DFT results

According to r2SCAN, FeRh<sub>2</sub>Zn [No. 123] has an ε<sub>2</sub>^inter(3 eV) of 18 and an ε<sub>2</sub>^inter(5 eV) of 6.1. At the r2SCAN+rVV10 level, La<sub>5</sub>Se<sub>8</sub>Tl [No. 82] shows an EFG tensor eigenvalue V<sub>zz</sub> for Tl of 7.31 ×10²¹ V/m² and an EFG asymmetry parameter η at the Tl site of 0.00. According to r2SCAN, CsCl-type GaIr has a calculated band gap E<sub>g</sub> of 0.0 eV. According to r2SCAN, K<sub>8</sub>Tl<sub>10</sub>Zn [No. 126] has an in-plane electron effective mass m*<sub>ab</sub> of 0.83 m_0 and a m<sub>e</sub>*[001] of 0.40 m_0. At the r2SCAN level, Be<sub>2</sub>H<sub>2</sub>LiP [No. 11] shows a c-axis hole mass m<sub>h</sub>,c of 0.58 m_0, a m<sub>h</sub>* (⊥ bc plane) of 1.2 m_0 and a hole effective mass along [010] of 2.1 m_0. According to r2SCAN, Al<sub>2</sub>MgS<sub>6</sub>Te [No. 15] has an electron effective mass at 4° from [10−1] of 0.52 m_0, a conduction-band effective mass along b of 1.8 m_0 and an effective electron mass at 29° to the ab-plane normal of 3.5 m_0. At the r2SCAN level, La4CoZn [F-43m] shows an ε<sub>2</sub>^inter(0.5 eV) of 115, an ε<sub>2</sub>^inter(0.75 eV) of 74, an ε<sub>2</sub>^inter(1 eV) of 57, an ε<sub>2</sub>^inter(1.25 eV) of 52, an ε<sub>2</sub>^inter(1.5 eV) of 39 and an ε<sub>2</sub>^inter(2 eV) of 25. According to r2SCAN+rVV10, Ag<sub>2</sub>Br<sub>8</sub>NaPt [No. 10] has a 4d orbital population per Ag atom (occupied states) of 9.8, a barycentre of the filled part of the Ag 4d band referenced to the Fermi energy of -2.77 eV, a 5d orbital population per Pt atom (occupied states) of 8.3, a barycentre of the filled part of the Pt 5d band referenced to the Fermi energy of -4.12 eV, a 4p orbital population per Br atom (occupied states) of 5.3 and a barycentre of the filled part of the Br 4p band referenced to the Fermi energy of -2.44 eV. At the r2SCAN+rVV10 level, AsCaSbSrZn [No. 36] shows a pressure coefficient of the band gap dE_g/dP of -37.4 meV/GPa, a calculated change in band gap per unit volumetric strain of 1.77 eV and a bulk modulus (K) of 47.4 GPa. At the r2SCAN+rVV10 level, Fr2Tl3Cl5 [C2/m] shows a m<sub>h</sub> at 3° to the (100) plane normal of 1.3 m_0, a hole effective mass along [010] of 5.1 m_0 and a m* of holes at 3° from the c-axis of 8.5 m_0. According to r2SCAN, Ni8Ge2As [Immm] has an absorption cross section per particle volume (C<sub>abs</sub>/V) for a small sphere immersed in water, 400 to 700 nm of 21 μm²/μm³ and an absorption cross section per particle volume (C<sub>abs</sub>/V) for a small sphere immersed in water, 700 to 1350 nm of 4.3 μm²/μm³. At the r2SCAN level, SrHoCuS3 [Cmcm] shows a distance between the nearest copper and sulfur atoms of 2.32 angstrom, a distance between the nearest holmium and sulfur atoms of 2.72 angstrom and a distance between the nearest strontium and sulfur atoms of 2.98 angstrom. At the r2SCAN+rVV10 level, gadolinium-155 Mössbauer spectra of AtCl<sub>2</sub>Gd [No. 12] shows an isomer shift δ at the Gd site referred to a source embedded in SmPd<sub>3</sub> of 0.52 mm/s, an e²qQ for Gd of -2.12 mm/s, an EFG tensor eigenvalue V<sub>zz</sub> for Gd of -4.81 ×10²¹ V/m² and an EFG asymmetry parameter η at the Gd site of 0.04. According to HSE06, CsRbZnF5 [Pmmm] has a calculated E<sub>g</sub>^dir of 1.66 eV. According to r2SCAN, CLa<sub>2</sub>MgRu [No. 123] has a La-5d N(E<sub>F</sub>) per eV per La atom of 0.72, a La-4f N(E<sub>F</sub>) per eV per La atom of 0.067, a Ru-4d N(E<sub>F</sub>) per eV per Ru atom of 0.41 and a C-2p N(E<sub>F</sub>) per eV per C atom of 0.081. According to HSE06, NaOsBr6 [C2/c] has a calculated E<sub>g</sub>^dir of 1.43 eV.